Computed values

Calculations on the aqueous cleavage of the Si-H bond of SiH-H on an edge of a ten-atom cage cut from silicon and capped with H, as on a (100) face (a cluster model of silicon) by OH⁻ with N(CH3)4⁺ (3 further explicit waters, etchant at 1 mol/L, its parts already together, associative path) with ωB97M-V/SMD//B3LYP-D4 (remark: this method missed its lab check; B3LYP-D4 and ωB97M-V disagree, so the saddle may be misplaced) yield a maximum Gibbs energy rise from the reactants or any minimum to a later transition state at 25 °C of 51.0 kJ mol⁻¹ and a log10 of the Eyring rate constant per bond (s⁻¹) at 25 °C and 1 M preassociated etchant of 3.9.